Computed values

[r2SCAN+rVV10] theta-Al2O3 in #12, point defect Pb_Al (4-fold site), sublattice concentration 1/16 (remark: doubtful: the cell isn't fully relaxed): computed maximum gap around the Fermi energy = 2.654 eV, computed energy gap between occupied and unoccupied states = 0.438 eV; vs experiment: undoped Al2O3 (θ, C2/m): band gap 7.4 eV
[rVV10+SOC] orthorhombic NpI3 in #63, two-dimensional crystal, 1-layer-thick film: ionization energy = 4.89 eV